With r²SCAN+rVV10 with HSE06 band edges, we obtain for PbSe (100) contacted by ThSe (100) (remark: this method failed a lab check: a barrier's change between two metals on one substrate) a p-type barrier height of 1.16 eV.
With r²SCAN with HSE06 band edges, we obtain for HfW/a-HfO2 (remark: a learned potential made the glass; doubtful) a p-type barrier height of 4.38 eV.
With r²SCAN with HSE06 band edges, we obtain for InPt/a-ZrO2 (remark: a learned potential made the glass; doubtful) a p-type barrier height of 3.66 eV.
Calculations on monolayer PbI2 on Cr(110) with r²SCAN+rVV10 with HSE06 band edges (remark: the sheet didn't stay whole; this method failed a lab check: a barrier's change between two contacts, against spectra) yield a p-type barrier height of 1.55 eV.
With r²SCAN with HSE06 band edges, we obtain for Ba3Nb/a-HfSiO4 (remark: a learned potential made the glass; doubtful) a p-type barrier height of 5.12 eV.
With r²SCAN with hybrid band edges, we obtain for an a-Hf0.7Ca0.3O1.7/GaN gate stack (remark: a learned potential made the glass) a hole tunneling barrier of 1.09 eV.
Calculations on Mo/a-HfO2 with r²SCAN with HSE06 band edges (remark: a learned potential made the glass; doubtful) yield a p-type barrier height of 3.88 eV.
Calculations on Bi2GeTe4 (0001) contacted by Ga (001) with r²SCAN+rVV10 with HSE06 band edges (remark: this method failed a lab check: a barrier's change between two metals on one substrate) yield a p-type barrier height of 0.955 eV.
Calculations on Al3Cr on amorphous Al2O3 with r²SCAN with HSE06 band edges (remark: a learned potential made the glass; doubtful) yield a p-type barrier height of 4.79 eV.
With r²SCAN with HSE06 band edges, we obtain for Co3Be/a-ZrO2 (remark: a learned potential made the glass; doubtful) a p-type barrier height of 3.72 eV.
Calculations on W3Al/a-Al2O3 with r²SCAN with HSE06 band edges (remark: a learned potential made the glass; doubtful) yield a p-type barrier height of 4.55 eV.
Calculations on MoTc on amorphous HfO2 with r²SCAN with HSE06 band edges (remark: a learned potential made the glass; doubtful) yield a p-type barrier height of 3.88 eV.